DFT results

B2 HgLi by DFT-r2SCAN -> L* 89, colour parameter a* 1, b* -3, C* value in CIELAB color space 3
YScCS (P63mc) by DFT-r2SCAN -> energy above the convex hull 52 meV atom⁻¹, cohesive energy per atom 6.17 eV atom⁻¹, density 4.28 g/cm3
RuCs₂O₄ (Pnma) by DFT-r2SCAN -> shear modulus of elasticity 10.1 GPa, E 26.4 GPa, lateral contraction ratio ν 0.31, density 4.51 g/cm3, hydrostatic bulk modulus 22.8 GPa, A^U 0.33
SrVO₅P (C2/c) by r²SCAN+U -> electron m* (∥ c) 1.4 m₀